First-principles data

## Cu3TaTe4 in P-43m
r2SCAN results
electronic permittivity by r2SCAN: 8.44

## Cd4OF6 in P42/nmc
r2SCAN results
electronic permittivity by r2SCAN: 2.91